Computed values

ZnGaInO₄ [P2/m], missing oxygen atom paired with a nitrogen-for-oxygen substitution, ordered cation sublattice, sites O(2 Ga + 2 Zn, d̄ = 2.03 Å) and O(3 In + 1 Zn, d̄ = 2.12 Å), M = 1 μB at q = +2 and 0 μB at q = +1, metastable state for q = +1 | DD-r2SCAN (remark: the pair isn't bound at some charges) | mass-weighted displacement ΔQ between charge states +2 and +1 4.39 amu^½ Å | ΔR_max between charge states +2 and +1 0.27 Å
4H-SiC, rhodium in an interstitial position, overall spin moment 1 μB when the defect charge is +2, 2 μB when it is +1 | r2SCAN (remark: the spin is unsure) | mass-weighted displacement ΔQ between charge states +2 and +1 1.18 amu^½ Å | ΔR_max between charge states +2 and +1 0.08 Å
GaN, phosphorus-for-nitrogen substitution, overall spin moment 1 μB when the defect charge is +1, 0 μB when it is 0 | DD-r2SCAN | mass-weighted displacement ΔQ between charge states +1 and 0 1.25 amu^½ Å | ΔR_max between charge states +1 and 0 0.07 Å
monoclinic HfO₂, carbon in an interstitial position, spin-polarized, total moment 1 μB at charge state -3 and 0 μB at charge state -4, not the lowest-energy structure but a metastable one at charge state -3 | HSE06 (remark: one charge is never the lowest (negative U); the same atoms are lower as another defect) | mass-weighted displacement ΔQ between charge states -3 and -4 4.09 amu^½ Å | ΔR_max between charge states -3 and -4 0.27 Å
beta-Si₃N₄ [P6₃/m], carbon in an interstitial position, overall spin moment 0 μB when the defect charge is +2, 1 μB when it is +1 | HSE06 | mass-weighted displacement ΔQ between charge states +2 and +1 4.15 amu^½ Å | ΔR_max between charge states +2 and +1 0.54 Å
Si, carbon at a substitutional site paired with arsenic at a substitutional site, overall spin moment 1 μB when the defect charge is 0, 0 μB when it is -1 | r2SCAN (remark: the pair isn't bound at some charges) | mass-weighted displacement ΔQ between charge states 0 and -1 1.02 amu^½ Å | ΔR_max between charge states 0 and -1 0.16 Å
vacant N site close to the coherent, pseudomorphic Al₀.₂₅Ga₀.₇₅N/GaN(0001) interface, 6.0 Å into the Al₀.₂₅Ga₀.₇₅N from interface 1, the Ga-face (0001) of GaN against Al₀.₂₅Ga₀.₇₅N, site bonded to 1 Al + 3 Ga | HSE06 (remark: one site in one model; this method missed its lab check; includes rebonding) | mass-weighted displacement ΔQ between charge states +3 and +1 7.3 amu^½ Å
monoclinic ZrO2 [P21/c], Re on Zr's site, net spin 2 μB at charge -1 and 1 μB at charge -2, in a metastable form at charge -1 | r2SCAN (remark: one charge is never the lowest (negative U); the spin is unsure) | mass-weighted displacement ΔQ between charge states -1 and -2 3.36 amu^½ Å | ΔR_max between charge states -1 and -2 0.35 Å
bixbyite In₂O₃ [Ia-3], chromium-for-indium substitution, In site in a shell of 6 O, mean radius 2.19 Å, charge states +1 and 0 with net moments of 2 μB and 3 μB respectively, the 0 state being metastable | HISS | mass-weighted displacement ΔQ between charge states +1 and 0 1.98 amu^½ Å | ΔR_max between charge states +1 and 0 0.20 Å
H_i in the interfacial region of Si₃N₄ on Si(001), depth 0.5 Å in Si (interface 1), bonded to 1 N in charge state +1 and to 2 Si in charge state -1 | HSE06 (remark: one site in one model; one charge is only metastable; this method missed its lab check; includes rebonding) | mass-weighted displacement ΔQ between charge states +1 and -1 5.7 amu^½ Å
O_i near the a-HfO₂/a-InGaZn₄O₇ interface, 3.3 Å into the amorphous InGaZn4O7 from interface 1, bonded to 1 O + 2 Zn at charge 0, bonded to 1 Hf + 3 Zn at charge -2 | HSE06 (remark: one site in one model; includes a wider rearrangement of the stack; the defect moves or rebonds away from this site; not converged with the cell's size; its depth differs with its charge; this method missed its lab check; includes rebonding) | mass-weighted displacement ΔQ between charge states 0 and -2 17.8 amu^½ Å
quartz (SiO₂) [P3₂21], copper in an interstitial position, spin-polarized, total moment 1 μB at charge state 0 and 0 μB at charge state -1, not the lowest-energy structure but a metastable one at charge state 0 | DD-r2SCAN (remark: one charge is never the lowest (negative U)) | mass-weighted displacement ΔQ between charge states 0 and -1 3.79 amu^½ Å | ΔR_max between charge states 0 and -1 0.33 Å